First-principles data

formula; space group; case; method; calculated bandgap energy [eV]; lab value
AlGaS4Sr; I222, orthorhombic; -; HSE12; 4.86; -
NiPt2Ta(100); Pmmn, orthorhombic; 6.6 Å thick; HSEsol+SOC; 0.00; -
As2CaRu2(100); I4/mmm, tetragonal; 8.3 Å thick; LDA (VWN); 0.00; -
AlY; -; (001) thin film, ≈11 Å thick, Al → Si substitution at the outermost Al sites; MGGAC; 0.00; -
AgMg6Rh(100); I4/mmm, tetragonal; 6.8 Å thick; HSE06; 0.00; -
Nb3Se4(0001); P6_3/m, hexagonal; 6.9 Å thick; r2SCAN; 0.00; bulk Nb3Se4 (Nb3Te4 type, P63/m): band gap 0 eV (a metal, no gap)
RhAs2 (rhodium diarsenide); P2_1/c, monoclinic; (001) face, 11.2 Å thick; HSE06; 0.00; bulk RhAs2 (P21/c): optical gap 1.15 eV (300 K, direct)
CuHf5Rh4(110); P4/mmm, tetragonal; 4.6 Å thick; PBEsol; 0.00; -
AuNa2Rb3Sb2(11-20); R-3m, rhombohedral; 11.5 Å thick; HSE06; 0.88; -
ordered Mg0.2Cd0.8Se(100); I-4, tetragonal; 19.1 Å thick; HISS; 1.69; -
AsCSb2Zr4; -; (11-20) thin film, ≈7 Å thick, Sb → Sn substitution at the outermost Sb sites; PBEsol; 0.00; -
AlPdPt2Ti3Zn2(010); Amm2, orthorhombic; 12.8 Å thick; r2SCAN; 0.00; -